Calculated properties

baddeleyite (ZrO₂), N_O-Cl_O pair, charge +3, spin 1/2, on the O site with 3 Zr at a mean 2.09 Å and the O site with 3 Zr at a mean 2.09 Å, about C1 symmetry, nucleus: Zr with 7 O at 2.03 to 2.28 Å, 3.1 Å from the atom with the most spin
functional: PBEsol on HSE06 geometries
quadrupole coupling eQVzz/h of ⁹¹Zr: -27.4 MHz
net spin on the atom (in its Voronoi cell): 0.014 electrons